{"compound": "Ti₃Mg₅", "space_group": "I4/mmm", "method": "rev-vdW-DF2", "mean atomic volume [Å³/atom]": 20}
{"compound": "L10 CuAu", "space_group": "P4/mmm", "system": "ε = +2% along [100], all other strain components zero", "method": "HSE", "density of states N(E) averaged over approximately E_F ± 0.2 eV [states/eV per atom]": 0.208, "mean magnitude of the group velocity on the Fermi surface [10⁵ m/s]": 12.48, "σ (uniaxial, tension positive) [GPa]": 4.296}